Be-doped 3C-SiC (F-43m) with 3.12% of the Si sites substituted (1.5×10²¹ cm⁻³), periodic dopant array, charge state q = 0, cell fixed to the undoped r2SCAN lattice, local symmetry 3m, no SOC by r²SCAN (remark: not checked against measurements; another form is close in energy, and other methods may prefer it; its carriers are neither clearly free nor bound; the valence band edge is ill-defined) -> shift on doping of the fourth-lowest level into which the valence band edge splits (minority spin) 0.963 eV, spectral weight of the fourth-lowest level into which the valence band edge splits (minority spin) 10 %